Computed values

Compound  Space group  Case  Theory  Calculated band gap [eV]
SrCa5S6  C2/m  (010) surface, 12.1 Å film  HSE06  3.1